DFT results

HSE06+D3(BJ) gives the neutral Zr vacancy in ZrNbTe₄ (C2/m, No. 12) (36-atom cell) a D(E) averaged from about 0.4 eV below to about 0.4 eV above EF of 0.345 states/eV per atom.
rVV10 predicts that the neutral Cl vacancy in Ag₂RhCl₆ (R3̄, No. 148) (36-atom cell, from the pure elements) has an E_f of 1.63 eV.
DFT-r2SCAN predicts that a Bi dopant on a Si site in Sr₂ZnSi₂O₇ (P4̄2₁m, No. 113) (1 in 8) has a total magnetization of the cell of 1 μB and a largest single-site spin moment (m_max) of 0.365 μB.
PET-OMAD-S (machine-learned potential) gives wurtz-stannite Ag₂CdGeS₄ a V/N of 22.3 Å³ per atom.
DFT-PBEsol predicts that a neutral Y vacancy (site 1 of 3) in Y8S7 (I4/mmm) (30-atom cell, S-rich) (remark: doubtful) has an E_f of -2.10 eV.
DFT (LDA) gives MgY2Cu2 (P4/mbm) a D(E) averaged from about 0.4 eV below to about 0.4 eV above EF of 0.865 states/eV per atom.
DFT-PBEsol predicts that Ni5Pd3Au6Al2 (C2) has a mixing energy relative to Pd₄Au₃Al and Ni₄Au₃Al in the I4/mmm structure of 20.53 meV/atom.
PBEsol+DMFT predicts that MnFe₂Ga(110) (Fm3̄m, No. 225) (7.9 Å film) (remark: not the ground state) has a largest long-lived d-shell local moment in the paramagnetic state of 2.826 μB and an instantaneous d-shell moment (maximum over sites) of 3.181 μB.
DFT-HSE06 predicts that Nb₂W₆Mo₃(110) (C2/m, No. 12) (4.4 Å film) has a vacuum work function of 4.29 eV.
DFT-PBEsol gives Ca₃RhCu (Pmmn, No. 59) a G_VRH of 15.82 GPa, a Young's modulus (Voigt–Reuss–Hill average) of 41.31 GPa, a Poisson's ratio from the Hill-averaged bulk and shear moduli of 0.306, a speed of sound (longitudinal, polycrystalline) of 3.807 km s⁻¹, a transverse elastic wave velocity in the polycrystal of 2.014 km s⁻¹ and a θD^el of 231.0 K.
r2SCAN+SOC gives Y₂Pt₆Si(110) (C2/m, No. 12) (9.5 Å film) a vacuum work function of 3.84 eV.
WC predicts that neutral H in an interstitial position in Ba₂MgSeO₆ (Fm3̄m, No. 225) (40-atom cell, from the pure elements) (remark: doubtful: it includes the strain energy of another functional's geometry) has an E_f of -0.18 eV.